DFT results

formula & space group & system & functional & Q_Bader(Mn), lowest-energy state [e] & magnetic moment of Mn in the lowest-energy state [Bohr magnetons] & defect relaxation volume in the ground state [Å^3] & shortest Mn-N distance in the lowest-energy state [Å] \\
\hline
Ta4N5 & No. 87 & diffusion of interstitial Mn & DFT (r2SCAN) & 1.26 & 3.91 & 5.6 & 2.19 \\